DFT results

Within DFT-PBEsol, Mg2Pd6B in Fm-3m, no. 225 is found to have a bulk elastic modulus of 160 GPa.
MoRh2Al5 in Cm, no. 8 was studied in PET-OMAD-S (machine-learned potential), where its lowest optical phonon frequency at Γ (imaginary shown as negative) equals 71.95 cm-1.
α-B in R-3m, no. 166 (+0.8% uniaxial strain along [11-20]) was studied in hybrid DFT (HSE06), where its computed band gap equals 2.1 eV. In experiments on unstrained B (β-B, R-3m), the band gap is 1.5 eV.
famatinite-type In3GaAs4 was studied in DFT (r2SCAN), where its arithmetic mean of the Voigt and Reuss shear moduli equals 32.58 GPa, its Young's modulus (Voigt–Reuss–Hill average) equals 82.97 GPa, its elastic stiffness constant C11 equals 90.23 GPa, its elastic stiffness constant C12 equals 46.57 GPa and its elastic stiffness constant C13 equals 46.69 GPa.
MnCo in Pm-3m, no. 221 (+1.5% uniaxial strain along [001]) was studied in DFT (LDA), where its mean atomic volume equals 11 Å3/atom.
FeRh2Te4 in P-1, no. 2 was studied in DFT (r2SCAN), where its mean atomic volume equals 23 Å3/atom.
Within DFT-PBEsol, MnFeCo2Ni in Fmm2, no. 42 (-2.4% biaxial strain in the (001) plane) is found to have a cell length a of 2.726 Å, a lattice constant b of 3.792 Å, a c lattice constant of 19.95 Å, a ρ of 9.253 g/cm3, a mean nearest-neighbour (NN) spacing of 2.335 Å and a shortest Co–X distance (X in the first shell) of 2.335 Å.
Within DFT-PBEsol, CdHgS2 in Pna21 (remark: doubtful: the gap is so narrow that the bands may be inverted) is found to have a hole effective mass (harmonic mean over directions) of 0.128 m₀.
Within MACE-MPA-0 (machine-learned potential), Ge6SSeTe4 in P-3m1, no. 164 is found to have a mean atomic volume of 25 Å3/atom.
CaRhO6Br in P312, no. 149 was studied in MACE-MPA-0+D3(BJ) (machine-learned potential), where its lowest optical phonon frequency at Γ (imaginary shown as negative) equals 53.00 cm-1.
Within DFT (r2SCAN), B20 CoSi in P213 (+2% uniaxial strain along [111]) is found to have a mean atomic volume of 11 Å3/atom.
SrPb2Sb2 in R-3m, no. 166 was studied in DFT-PBEsol, where its E_f equals -0.4 eV atom⁻¹.
Within MACE-MPA-0 (machine-learned potential), Ba5As2OTe in P4/mmm is found to have an E_f of -1.5 eV atom⁻¹.
SiSn in P-3m1, no. 164 (+1% uniaxial strain along [11-20]) was studied in hybrid DFT (HSE06), where its cell length a equals 4.241 Å, its c lattice constant equals 13.86 Å, its ρ equals 4.487 g/cm3, its mean nearest-neighbour (NN) spacing equals 2.534 Å, its shortest Si–X distance (X in the first shell) equals 2.342 Å and its longest Si bond length in the first coordination shell equals 2.616 Å.
Rh5Ni2 in I4/mmm (at 2 GPa) was studied in DFT-PBEsol, where its mean atomic volume equals 13 Å3/atom.
CH3F in P21/c was studied in rVV10 (remark: doubtful), where its hole effective mass (harmonic mean over directions) equals 2.891 m₀.
Within DFT (r2SCAN), YCuZnAl2 in I4mm, no. 107 is found to have a mean atomic volume of 18 Å3/atom.
Na2NbVS4 in P-6m2 was studied in DFT (r2SCAN) (remark: without LO-TO splitting), where its maximum zone-center phonon frequency (no LO-TO splitting) equals 429 cm-1.
Within DFT (LDA), Rb2CuPo2 in Ibam (+1% biaxial strain in the (001) plane) is found to have an average DOS within approximately ±0.2 eV of the Fermi level of 0.910 states/eV per atom.
Within LAK, Sr2CdZnO2Se2 in P3m1, no. 156 (on the lattice of Sr2CdZnO2S2) is found to have a hole effective mass (harmonic mean over directions) of 0.544 m₀.
Mn4HgO5 in I4/m, no. 87 (spins alternating (001) planes) was studied in hybrid DFT (HSE06), where its computed band gap equals 0.0 eV.
Within PET-OMat-S (machine-learned potential), Ta2VWN4 in P3m1, no. 156 (-2.4% biaxial strain in the (0001) plane) is found to have an elastic strain energy of 28.40 meV per atom and a direction-averaged in-plane stress σip (positive for tension) of -19.20 GPa.
Ru2Rh4Ni5 in P-1 was studied in DFT-PBEsol, where its ρ equals 11.28 g/cm3, its mean nearest-neighbour (NN) spacing equals 2.530 Å, its cell length a equals 4.450 Å, its lattice constant b equals 5.750 Å, its c lattice constant equals 5.763 Å and its average distance from the Ru site to its 12 nearest neighbors equals 2.572 Å.
Within HISS, GaIn3AlN5 in R3m, no. 160 (-0.75% uniaxial strain along [11-20]) is found to have a computed minimum direct band gap of 1.840 eV.
Within DFT (LDA), GeSc2Te4 in I-4m2 (remark: doubtful: it includes the strain energy of another functional's geometry) is found to have a ΔE relative to R3m of 37.23 meV per atom.
SrLaPt2P2 in P-3m1, no. 164 (+2% biaxial strain in the (0001) plane, other dimensions held) was studied in DFT (r2SCAN), where its mean nearest-neighbour (NN) spacing equals 2.724 Å, its shortest Sr–X distance (X in the first shell) equals 3.315 Å and its longest Sr bond length in the first coordination shell equals 3.326 Å.
A nanosheet of Hf3TiS8 was studied in HISS, where its valence band maximum below the vacuum level equals 7.3 eV.
Within hybrid DFT (HSE06), BN in P-6m2, no. 187 (+2% uniaxial strain along [1-100]) (remark: doubtful) is found to have a CBM effective mass of 0.72 m₀.
PtCu in C2/m was studied in RPA@r²SCAN, where its E_f equals -0.1 eV atom⁻¹.
Mg4Bi2O in I4/mmm, no. 139 was studied in DFT (r2SCAN) (remark: doubtful: the gap is so narrow that the bands may be inverted), where its CBM effective mass equals 0.23 m₀.
Within DFT (r2SCAN), AlO in Imm2, no. 44 (-3% biaxial strain in the (010) plane, other dimensions held) is found to have a CBM effective mass of 0.64 m₀.
YUO4 in P4/mmm, no. 123 was studied in DFT (r2SCAN), where its mean atomic volume equals 13 Å3/atom.